Calculated properties

DFT (r2SCAN) predicts that an O atom (bonded to 2 In, 1 Ga and 1 Zn; 2.89 Å from the defect) at an O vacancy holding one H (charge +1; as H on metal; the missing O was bonded to 3 In; nearest metals In at 2.0 Å, In at 2.1 Å, In at 2.3 Å, Zn at 3.1 Å and In at 3.1 Å) in amorphous form of InGaZnO4 (remark: not checked against measurements; a learned potential made the glass; without the cell's charged background, about 0.2 eV higher per unit of positive charge; with the core hole its sign may differ) has an initial-state O 1s binding-energy shift (relative to its element's mean in the defect-free film) of -0.30 eV and an initial-state O 1s binding-energy shift (relative to the same atom without the defect) of 0.01 eV.